First-principles data

Calculations on the band of the rock of CH3 bonded to Si (mixed with the antisymmetric Si-C stretch of CH3 bonded to Si; the 2nd highest in wavenumber of 3 such; 2 modes per cell) at the reacting site before the step O-SiMe3* + ZrCl4 → O-ZrCl3* + SiMe3Cl (earlier: SiMe3(NMe2) binds at O-H and loses NMe2 as HNMe2) on α-cristobalite SiO2(101) with a single-silanol density of 4.9 nm⁻² (1.6 nm² cell) with PBEsol (remark: not checked against measurements; rough, from few k-points) yield an IR intensity per cell summed over both in-plane directions of 86 km/mol.